monoclinic HfO2, complex of substitutional barium on the hafnium site and substitutional barium on the hafnium site by PBE0 → binding energy (positive if they attract) (Ba_Hf(-2) + Ba_Hf(-2) → Ba_Hf–Ba_Hf(-4)) 0.33 eV
Si, complex of a substitutional aluminum impurity and a substitutional zinc impurity by HSE06 hybrid DFT → binding energy (positive if they attract) (Al_Si(-1) + Zn_Si(+1) → Al_Si–Zn_Si(0)) 1.13 eV, binding energy (positive if they attract) (Al_Si(-1) + Zn_Si(0) → Al_Si–Zn_Si(-1)) 0.92 eV
HfZrO4 (space group Pc), Y on Hf's site next to Y on Hf's site, an ordered alloy by HSE06 hybrid DFT (remark: the host may rearrange around Y_Hf–Y_Hf(+2); the host may rearrange around Y_Hf(+1)) → binding energy (positive if they attract) (Fermi level at the host's own trapped hole's level) 0.23 eV
monoclinic ZrO2 (space group P21/c), complex of substitutional yttrium on the zirconium site and a fluorine interstitial defect by PBE0 (remark: Y_Zr–F_i can rearrange into a lower defect; F_i can rearrange into a lower defect) → binding energy (positive if they attract) (Y_Zr(-1) + F_i(-1) → Y_Zr–F_i(-2)) 0.21 eV
monoclinic Ga2O3, complex of substitutional aluminum on the gallium site and substitutional titanium on the gallium site by PBE0 → binding energy (positive if they attract) (Al_Ga(0) + Ti_Ga(+1) → Al_Ga–Ti_Ga(+1)) 0.01 eV, binding energy (positive if they attract) (Al_Ga(0) + Ti_Ga(0) → Al_Ga–Ti_Ga(0)) 0.03 eV
low quartz (SiO2), complex of substitutional gallium on the silicon site and substitutional hafnium on the silicon site by PBE0 (remark: Ga_Si–Hf_Si(-1) is lower with its parts further apart) → binding energy (positive if they attract) (Ga_Si(-1) + Hf_Si(0) → Ga_Si–Hf_Si(-1)) -0.16 eV
alpha-Al2O3, complex of substitutional calcium on the aluminum site and a copper interstitial defect by r2SCAN meta-GGA (remark: the host may rearrange around Ca_Al–Cu_i(-2); the host may rearrange around Cu_i(-1)) → binding energy (positive if they attract) (Ca_Al(-1) + Cu_i(-1) → Ca_Al–Cu_i(-2)) 0.38 eV